HSE06 ΔSCF on r2SCAN+rVV10 geometries run on α-cristobalite SiO2(101) surface with 4.9 single silanol groups per nm², C atom (in C4H13MoN2; bonded to 3 H and N; 1.8 Å above the adsorbate-free surface's top heavy atom; one of 2 alike) of the adsorbed product of the step O-Mo(NMe2)3* → O-MoH(NMe2)2* + MeN=CH2 (earlier: Mo(NMe2)4 binds at O-H and loses NMe2 as HNMe2), at a coverage of 0.61/nm² (remark: not checked against measurements; not fully relaxed in its magnetic state; the product may have lower forms) finished: core-level C 1s binding-energy shift (relative to C bonded to 3 H and N in gaseous Mo(NMe2)4) = 0.21 eV
RPBE ΔSCF on r2SCAN+rVV10 geometries run on Ru(0001) with a quarter monolayer of atomic oxygen adsorbed at hcp hollows in a (2×2) arrangement, C atom (bonded to 2 H and 2 C; one of 2 alike) of intact adsorbed BuOH, at a coverage of 0.99/nm² (remark: not checked against measurements; the hole is probably overscreened in this small cell) finished: core-level C 1s binding-energy shift (relative to C bonded to 2 H and 2 C in gaseous BuOH, 1.52 and 1.52 Å from its heavy neighbours, after adding the adsorbate-free surface's work function) = -0.63 eV
PBEsol ΔSCF on r2SCAN+rVV10 geometries run on (-111)-oriented monoclinic HfO2 after surface hydroxylation (2.3 × 10¹⁴ terminal and 2.3 × 10¹⁴ bridging OH groups/cm²), C atom (bonded to H and 2 N; C-N 1.33 Å) of intact adsorbed 1,2,4-triazole, at a coverage of 0.76/nm² (remark: not checked against measurements) finished: core-level C 1s binding-energy shift (relative to C bonded to H and 2 N in gaseous triazole, 1.32 and 1.34 Å from its heavy neighbours) = -0.75 eV